Calculated properties

| crystal | symmetry | case | theory | result |
|---|---|---|---|---|
| triclinic PdPtSn2S8 | P-1 | - | PET-MAD-S 1.6+D3(BJ) (machine-learned potential) | volume 20.7 A^3/atom |
| Ta7Pt | I4/mmm | - | DFT-HSE06 | B_0 223 GPa |
| orthorhombic MgCuO2 | Cmme | ε_[010] = +1.5%, uniaxial | PBEsol+U | near-Fermi-level density of states (DOS, window half-width ≈ 0.2 eV) 0.252 states/eV per atom |
| tetragonal YScSi | P4/nmm | - | DFT-HSE06 | softest optical mode frequency at q = 0 (negative if unstable) 121.5 cm-1 |